{"formula": "dimer-reconstructed Si(100)-(2×1) surface with each dimer atom capped by one H", "case": "etch step (*Si)2(*SiH)SiH + HCl(g) → (*Si)2SiHCl + *SiH2 (HCl breaking the Si-Si dimer bond), 1.18 nm² cell", "xc": "RPBE//r2SCAN+rVV10", "remark": "not checked against measurements", "adsorption energy before reaction (negative if bound) [eV]": 0.08, "reaction energy (from the separated reactants to the product) [eV]": -0.43}